DFT results

ZnNiO2 (R-3m), (10-14) surface
functional: r²SCAN+U
surface energy σ: 0.98 J/m2